Computed values

substrate-free Hf$_{0.5}$Zr$_{0.5}$O$_{2}$ film 6 cation layers thick, cut parallel to the (001) plane of the monoclinic P21/c crystal, Hf and Zr in alternate planes, 2×1 cell, bare, doped with 1 Ge for Hf per 53 Å² cell, dopants in the outermost cation layer at the face with the lower vacuum level before doping / r2SCAN+rVV10 (remark: not checked against measurements; includes a lasting rearrangement of the host) / ⟨ECoN⟩ of Ge: 3.9 / ⟨d$_{bond}$⟩ of Ge: 1.774 angstrom / average Bader charge of Ge: 2.38 e / change in bond vectors far from the dopant atoms (mean): 0.02 angstrom